compound  symmetry  case  functional  remark  surface energy [J/m²]
erbium gold antimonide (Er3Au3Sb4)  I-43d  (321) face  r2SCAN+rVV10  may be polar  1.24
Sc-Ni-Au compound Sc4NiAu3  P4/mmm  (111) face, ISPIN = 1  r²SCAN  -  1.30
MgZr5Ru6  Immm  (100) surface  r²SCAN  -  2.31
chromium iron arsenide (CrFeAs2)  Pnnm  (120) face  r²SCAN  -  1.17
calcium aluminum tin arsenide (CaAl2SnAs4)  I-42m  (105) face  r2SCAN+rVV10  -  0.75
strontium tantalum oxide (Sr3Ta2O8)  R-3m  (11-23) face  r²SCAN  -  0.66
BO6Sc3  Cmc21  (111) face  r²SCAN  -  1.20
chalcopyrite As2BeSn  -  (110) face  r²SCAN  -  0.83
GaAl2P3  Imm2  (100) surface  r²SCAN  -  1.00
GeHfTe3  Pnma  (101) face  r2SCAN+rVV10  -  0.21
W3Mo  Fm-3m  (211) surface  r²SCAN  -  3.57
iron cobalt phosphide (FeCoP)  Pnma  (101) face  r²SCAN  -  1.87